[r2SCAN+rVV10] TaWSe4 (Pmma), sheet, 2 layers: energy of cleavage = 0.41 J/m^2
[HSE] Hg2Zn2S3Te (Pm): calculated maximum bandgap in the neighbourhood of the Fermi energy = 0.206 eV, calculated energy gap between occupied and unoccupied states = 0.206 eV
[GAM] ScGaAlN3 (P63mc), O substituting for N (next to 3 Al and 1 Sc), 1 in 18 (remark: doubtful: it includes the strain energy of another functional's geometry): substitution energy E_sub = -1.27 eV
[GGA-PBEsol] CdSn5Se6 (C2/m), (010) surface plane, 18.8 Å film: electron work function = 4.38 eV
[GGA-PBEsol] Ni3Bi2Se2 (C2/m), neutral Se-on-Bi antisite defect (SeBi) (site 1 of 2), 28-atom cell, from the pure elements: formation enthalpy = 0.17 eV
[GGA-PBEsol] Mg3ZrCu8 (P3m1), Fe replacing Cu (FeCu) (site 1 of 4), 1 in 24: substitution energy E_sub = 0.97 eV
[MACE-MPA-0 (machine-learned potential)] TiPd3 (I4/mmm), (100) surface plane, 5.8 Å film: surface energy per unit area = 1.78 J/m^2
[GGA-PBEsol] Sc2N (I4_1/amd), (001) surface plane, 4.7 Å film: density of states N(E) averaged over approximately E_F ± 0.2 eV = 0.997 states/eV per atom
[PET-MAD-S 1.6 (machine-learned potential)] Ca2Pt2Pd2P3 (I-4m2): G_VRH = 39.43 GPa, VRH Young's modulus = 106.3 GPa, C11 = 185.9 GPa, C12 = 80.93 GPa, C13 = 74.03 GPa, C33 = 218.6 GPa
[SevenNet-0 (machine-learned potential)] VPd3 (Pm-3m), Pt substituting for Pd, 1 in 24: substitution energy E_sub = -0.37 eV
[MACE-MPA-0 (machine-learned potential)] Mn2PAs (Pmn2_1), (010) surface plane, 10.6 Å film: surface energy per unit area = 1.49 J/m^2
[r²SCAN] Co2Ge3O8 (C2/m), (110) surface plane, 14.7 Å film: valence band maximum below the vacuum level = 6.14 eV
[GGA-PBEsol] Ba2AuCu (Fm-3m), (110) surface plane, 8.2 Å film: surface energy per unit area = 0.52 J/m^2
[GGA-PBEsol] BaCaRu2O8 (P-1), Cl substituting for O (4-fold site), 1 in 24: substitution energy E_sub = 0.70 eV
[MACE-MPA-0 (machine-learned potential)] Mg3CdZn2S6 (Cm): average volume per atom = 22.7 Å^3/atom
[HSE] TlHClBr (Cm) (remark: doubtful): hole eff. mass (directional harmonic avg.) = 2.619 m_e
[HSE] CsZnAs (C2/m), (010) surface plane, 4.2 Å film: calculated E_g^dir = 0.846 eV
[HSE12s] Sn2Ge3SiN8 (Imm2), C replacing Ge (CGe) (4-fold site), 1 in 6: calculated maximum bandgap in the neighbourhood of the Fermi energy = 1.329 eV, calculated energy gap between occupied and unoccupied states = 1.329 eV
[r²SCAN] NbPdCu4 (F-43m), Mn replacing Nb (MnNb), 1 in 4: length of lattice vector a = 6.763 Å, mean dopant–neighbour distance over the 16 closest atoms = 2.844 Å, relative variation of the volume per atom = -0.033 %
[HSE] UPt3 (P6_3/mmc): calculated VBM–CBM gap = 0.00 eV; vs experimental value: band gap = 0 eV (a metal, no gap)
[LDA] CaY2Se4 (Imma), (110) surface, 5.8 Å film (remark: doubtful: it includes the strain energy of another functional's geometry): surface energy per unit area = 0.54 J/m^2
[r²SCAN] Au6CuIn2 (P4_2/mnm), (100) surface plane, 8.8 Å film: surface energy per unit area = 0.79 J/m^2
[MS-B86bl] Ti3NbGe5Si3 (P2), neutral Ti-site vacancy (VTi) (next to 5 Ge, 2 Nb, 5 Si and 2 Ti), 36-atom cell: density of states N(E) averaged over approximately E_F ± 0.4 eV = 0.391 states/eV per atom
[HISS] LaScNi2Si2 (P-3m1), (11-20) surface plane, 6.2 Å film: density of states N(E) averaged over approximately E_F ± 0.2 eV = 0.372 states/eV per atom
[HSE] MgTiZn (P4/nmm): calculated VBM–CBM gap = 0.00 eV
[PBEsol+D3(BJ)] In2Al3P5 (C2), (100) surface plane, 4.4 Å film: EA = 3.90 eV
[HSE] thortveitite-type In2Ge2O7 (C2/m), Cr substituting for Ge, 1 in 8 (remark: doubtful: it includes the strain energy of another functional's geometry): substitution energy E_sub = -0.34 eV
[GGA-PBEsol] ScIn3S6 (P2_1/m), (010) surface plane, 3.8 Å film: surface energy per unit area = 0.26 J/m^2
[HSE] Cu2AlBS4 (I-4), Zn replacing Al (ZnAl), 1 in 4 (remark: doubtful): total magnetization of the cell = 0.250 μB, maximum atom-resolved spin moment = 0.019 μB
[r²SCAN] CoGa2Al6 (Immm): length of lattice vector a = 4.112 Å, b-axis lattice constant = 5.953 Å, c = 12.46 Å, theoretical density = 3.921 g/cm3, avg. NN distance r_NN = 2.434 Å, closest atom–atom distance = 2.363 Å
[PET-OMAD-S (machine-learned potential)] Nb3S4 (P63/m), Al substituting for Nb, 1 in 12: substitution energy E_sub = 1.42 eV
[PBE0@PBE] Cd2HgS3 (P3m1), (11-20) surface plane, 4.1 Å film: calculated VBM–CBM gap = 3.36 eV